Simulation summary

Task: estimate the r2SCAN result for Nb2Co7 (space group C2/m, no. 12).
Answer: magnetic moment 0.99 μB per atom

Q: What does PBEsol give for CsCuCoS2 (space group I-4m2, no. 119) (ε = +4.5% along [001], all other strain components zero)?
A: The magnetic moment is 0.54 μB per atom.

Q: What does r2SCAN+rVV10 give for MnNb2S4Se2 (space group P3m1) (spins alternating (10-10) planes) (remark: doubtful)?
A: The magnetic moment is 0.00 μB per atom.

Task: estimate the SCAN+rVV10 result for Y3FeInS7 (space group P63, no. 173) (constrained to the La3FeInS7 lattice).
Answer: magnetic moment 0.33 μB per atom

Q: What does r2SCAN give for CoNi3Mn2 (space group P3m1, no. 156)?
A: The magnetic moment is 1.40 μB per atom.

Q: What does PBEsol give for Zr2Fe2Ir4CoNi3Ga4 (space group Fmm2)?
A: The magnetic moment is 0.35 μB per atom.

Task: estimate the LDA result for nickel(III) fluoride (space group R-3, no. 148).
Answer: magnetic moment 0.25 μB per atom

Q: What does N12 give for Zn2CrO4 (space group C2/c) (on the lattice of Zn2WO4)?
A: The magnetic moment is 0.29 μB per atom.

Q: What does PBEsol+SOC give for URuGa5 (space group P4/mmm)?
A: The magnetic moment is 0.00 μB per atom.

Task: estimate the optB86b-vdW result for Fe3CoMnNi (space group P4mm, no. 99) (+1.6% biaxial strain parallel to (001)).
Answer: magnetic moment 1.79 μB per atom

Task: estimate the PBEsol result for CrAg5 (space group Cmmm, no. 65) (parallel spin configuration).
Answer: magnetic moment 0.71 μB per atom

Task: estimate the PBEsol+U+D4 result for Na3PuO4 (space group Fmmm, no. 69) (+3.6% biaxial strain parallel to (001)).
Answer: magnetic moment 0.38 μB per atom

Q: What does rMS-RPBEl give for hexagonal close-packed nickel (+2.25% shear deformation between [0001] and [1-100])?
A: The magnetic moment is 0.69 μB per atom.
Measurements on unstrained Ni (Fm-3m) find a saturation moment per atom of 0.606 μB (extrapolated to 0 K).

Q: What does r2SCAN give for DyLi2Pb (space group Fm-3m, no. 225) (constrained to the DyPd2Pb lattice)?
A: The magnetic moment is 1.13 μB per atom.

Q: What does PBEsol give for NbCoPb (space group P-62m, no. 189)?
A: The magnetic moment is 0.13 μB per atom.

Task: estimate the r2SCAN result for CsRbReO4 (space group I-4, no. 82).
Answer: magnetic moment 0.14 μB per atom

Task: estimate the MVS result for LiLa2FeO6 (space group R-3, no. 148) (remark: not the ground state).
Answer: magnetic moment 0.30 μB per atom

Q: What does PBEsol give for Hf2MnOs3 (space group R-3m, no. 166)?
A: The magnetic moment is 0.33 μB per atom.

Q: What does PBEsol give for Zr4CoSe8 (space group C2/m, no. 12)?
A: The magnetic moment is 0.11 μB per atom.

Task: estimate the PBEsol result for Hf2CrSi2 (space group C2/m).
Answer: magnetic moment 0.15 μB per atom

Task: estimate the r2SCAN result for FePt3Pd8 (space group P2/m, no. 10).
Answer: magnetic moment 0.59 μB per atom

Task: estimate the r2SCAN result for Pu2SOH2 (space group P-4m2).
Answer: magnetic moment 1.67 μB per atom

Q: What does v2-sregTM give for Ba3SrRh2O9 (space group P-3m1, no. 164)?
A: The magnetic moment is 0.27 μB per atom.

Q: What does PBEsol give for VMn2GaO6 (space group R3) (+1.6% biaxial strain in the (0001) plane)?
A: The magnetic moment is 1.00 μB per atom.

Q: What does v2-sregTM give for FeRhPd2 (space group P4/mmm, no. 123)?
A: The magnetic moment is 1.16 μB per atom.

Task: estimate the PBEsol result for Fe3Ir2Ni5 (space group P3m1) (-1.5% uniaxial strain along [0001]).
Answer: magnetic moment 0.88 μB per atom

Task: estimate the r2SCAN result for La2Ni3MnGe4 (space group P-4m2).
Answer: magnetic moment 0.36 μB per atom

Task: estimate the LDA result for ZrCrIr6 (space group P4/mmm, no. 123) (constrained to the VCrIr6 lattice).
Answer: magnetic moment 0.05 μB per atom

Task: estimate the r2SCAN result for MnPt4CoNi3 (space group Imm2, no. 44) (+3% biaxial strain parallel to (001)).
Answer: magnetic moment 1.04 μB per atom

Q: What does LDA give for NaAu3MnTe4 (space group P-43m, no. 215) (constrained to the NaAu3TiTe4 lattice)?
A: The magnetic moment is 0.35 μB per atom.

Q: What does r2SCAN give for Cu8Co (space group I4/mmm, no. 139)?
A: The magnetic moment is 0.19 μB per atom.

Q: What does optB86b-vdW give for Fe4Ga3Ge (space group P4/mmm, no. 123)?
A: The magnetic moment is 0.19 μB per atom.